r2SCAN+rVV10 run on LiNaTeCl6 (#163) finished: distance to the next valence band = 0.00 eV
r2SCAN meta-GGA run on FeScGe (#189) finished: field gradient Vzz (Sc) = 0.52 ×10²¹ V/m², field gradient's asymmetry (Sc) = 0.76, quadrupole coupling size (Sc) = 2.77 MHz, highest NQR line (Sc) = 0.557 MHz, field gradient Vzz (Fe) = -2.90 ×10²¹ V/m², field gradient's asymmetry (Fe) = 0.65
r2SCAN meta-GGA run on Ti4Fe5Zn (P4/mmm) finished: plasma frequency = 4.33 eV, rms Fermi velocity = 4.42 ×10⁵ m/s, resistivity times mean free path = 13.4 ×10⁻¹⁶ Ω m², spin polarisation of current = 72 %
r2SCAN meta-GGA run on BaLi2S2 (#139) finished: calculated band gap = 2.4 eV